First-principles data

We ran r²SCAN on Fe5Sn2B (I4/mcm) and found that its magnetization M is 1.56 μ_B/atom.